DFT results

compound, theory, net energy change on hopping [eV]
"Si hopping along Si⁰-Si³⁺-O at a Si(110)/SiO2 interface, model A (entry 8: Si-Si 2.34 Å, Si-O-Si 134°)", PET-MAD (a learned potential), -0.420